{"formula": "LaCoGaN", "sg": "P4/nmm", "xc": "r2SCAN meta-GGA", "ρ × λ (worst axis) [×10⁻¹⁶ Ω m²]": 44.4}